Calculated properties

With GW (G₀W₀@PBE), we obtain for ordered AlAs0.5Sb0.5 [R3m] a theoretical band gap of 1.15 eV.

Calculations on VSeTe [P-6m2] (-2.4% (0001) biaxial strain) with rev-vdW-DF2 yield a lattice constant a of 3.361 Å, a lattice constant c of 13.39 Å, a density of 6.527 g/cm³, a mean distance to the nearest neighbour of 2.590 Å, a shortest distance from Se to its first shell of neighbours of 2.503 Å and a longest distance from Se to its first shell of neighbours of 2.503 Å.

With DFT (LDA), we obtain for MoSSe [P-6m2] (+1% uniaxial strain along [0001], other dimensions held) a theoretical smallest direct gap of 0.971 eV.

Calculations on CrVCoO4 [Imma] with DFT (r2SCAN) yield a net moment of 0.29 μB/atom.

With DFT (PBE), we obtain for SnWO5 [I4mm] a lattice constant a of 5.341 Å, a lattice constant c of 9.383 Å, a density of 4.747 g/cm³ and a mean distance to the nearest neighbour of 1.872 Å.

Calculations on Ge2SiN4 [P21/m] (-0.8% biaxial strain in the (010) plane) with DFT (PBE) yield a longest distance from Ge to its first shell of neighbours of 1.868 Å and a strain normal to the (010) plane of 0.378 %.

With PET-OMat-S (machine-learned potential), we obtain for BePr3PS4 [P-43m] a bulk modulus of 68 GPa.

Calculations on Zn5MgSTe5 [P3m1] (fixed CdZn5STe5 cell) with DFT (r2SCAN) yield a bulk modulus of 48 GPa.

With vdW-DF-cx, we obtain for ordered In0.5Ga0.5Sb [P3m1] a volume of 32.6 Å³/atom.

With DFT (PBEsol), we obtain for HfW4C5 [R-3m] a density of 15.29 g/cm³, a mean distance to the nearest neighbour of 2.176 Å, a lattice constant a of 3.107 Å, a lattice constant c of 37.98 Å and a mean distance from the W site to its 6 nearest neighbours of 2.179 Å.

With DFT (PBEsol), we obtain for Co2Fe2Mn [Fmmm] (-2% (001) biaxial strain) a net moment of 1.74 μB/atom.

Calculations on ordered In0.75Al0.25N [Pm] (-1.5% (001) biaxial strain) with DFT (r2SCAN) yield a volume of 13.9 Å³/atom.